{"formula": "amorphous In-Zn oxide (In:Zn = 2:1)", "case": "In atom (bonded to 6 O; 2.75 Å from the defect) at interstitial H (charge -1; as a hydroxyl; nearest metals Zn at 2.4 Å, In at 2.5 Å, Zn at 2.6 Å, In at 2.8 Å and In at 3.1 Å)", "xc": "HSE06 on r2SCAN geometries", "remark": "such values missed their lab check, which had only other elements; a learned potential made the glass; metals trap two of the electrons, and in HSE06 such forms are almost never as stable as charge +1; includes a lasting rearrangement of the glass; the sign means little, as η is near 1", "quadrupole coupling constant C_Q of ¹¹⁵In [MHz]": -160}
{"formula": "a-InGaZnO (In:Ga:Zn = 2:3:1)", "case": "In atom (bonded to 5 O; 3.14 Å from the defect) at an O vacancy (charge 0; the missing O was bonded to 1 In and 2 Ga; nearest metals Ga at 1.6 Å, In at 1.7 Å, Ga at 2.2 Å, Zn at 2.9 Å and In at 3.1 Å)", "xc": "r2SCAN", "remark": "such values missed their lab check, which had only other elements; a learned potential made the glass", "quadrupole coupling constant C_Q of ¹¹⁵In [MHz]": 141, "asymmetry ηQ of the quadrupole coupling tensor": 0.43}
{"formula": "amorphous indium gallium oxide with an atomic In:Ga ratio of 2:1", "case": "In atom (bonded to 5 O; to 6 O without the defect; 2.58 Å from the defect) at an O vacancy holding one H (charge +1; as H on metal; the missing O was bonded to 4 In; nearest metals In at 2.2 Å, In at 2.2 Å, In at 2.4 Å, In at 2.6 Å and In at 3.6 Å)", "xc": "LAK on r2SCAN geometries", "remark": "such values missed their lab check, which had only other elements; a learned potential made the glass", "quadrupole coupling constant C_Q of ¹¹⁵In [MHz]": -248}
{"formula": "amorphous indium zinc oxide with an atomic In:Zn ratio of 5:1", "case": "In atom (bonded to 5 O; to 6 O without the defect; 2.80 Å from the defect) at an O vacancy holding one H (charge -1; as H on metal; the missing O was bonded to 4 In; nearest metals In at 1.9 Å, In at 2.0 Å, In at 2.3 Å, In at 2.9 Å and Zn at 3.7 Å)", "xc": "LAK on r2SCAN geometries", "remark": "such values missed their lab check, which had only other elements; a learned potential made the glass; it may ionize in a larger cell; metals trap two of the electrons, and in HSE06 such forms are almost never as stable as charge +1", "quadrupole coupling constant C_Q of ¹¹⁵In [MHz]": 221}
{"formula": "a-InGaZnO (In:Ga:Zn = 3:2:1)", "case": "In atom (bonded to 6 O at 2.09 to 2.56 Å), defect-free, quenched sample 5", "xc": "r2SCAN", "remark": "such values missed their lab check, which had only other elements; a learned potential made the glass", "quadrupole coupling constant C_Q of ¹¹⁵In [MHz]": -213, "asymmetry ηQ of the quadrupole coupling tensor": 0.72}
{"formula": "amorphous indium gallium oxide with an atomic In:Ga ratio of 3:1", "case": "In atom (bonded to 6 O; to 5 O without the defect; 2.56 Å from the defect) at interstitial H (charge -1; as a hydroxyl; nearest metals In at 2.6 Å, In at 2.6 Å, In at 2.7 Å, In at 2.7 Å and In at 3.1 Å)", "xc": "r2SCAN", "remark": "such values missed their lab check, which had only other elements; a learned potential made the glass; metals trap two of the electrons, and in HSE06 such forms are almost never as stable as charge +1; includes a lasting rearrangement of the glass", "quadrupole coupling constant C_Q of ¹¹⁵In [MHz]": 247, "asymmetry ηQ of the quadrupole coupling tensor": 0.83}